Calculated properties

compound  symmetry  system  theory  lowest zone-center optical phonon frequency (negative if imaginary) [cm^-1]
As$_4$Cd$_4$CsK$_2$Rb  C2/m, no. 12  +2.4% uniaxial strain along [001], other dimensions held  DFT-r2SCAN  37.16